Computed values

Compound & Theory & Remark & ΔE_ads from the free atom (negative = exothermic) [eV] \\
\hline
single Ni adatom on a clean WC(0001) slab terminated by W & rev-vdW-DF2 & the same calculation in r2SCAN+rVV10 missed its lab check on metal adatoms; the program warned about an electronic state & -4.819 \\
a single V adatom on Cu(100) & RPBE & the same calculation in r2SCAN+rVV10 missed its lab check on metal adatoms & -2.657 \\
single Hf atom adsorbed on monolayer 1T-ZrS₂ & HSE06+D3(BJ)//r2SCAN+rVV10 & the same calculation in r2SCAN+rVV10 missed its lab check on metal adatoms & -5.545 \\
isolated Si adatom on single-layer WS₂ & r2SCAN+rVV10 & not checked against measurements & -1.315 \\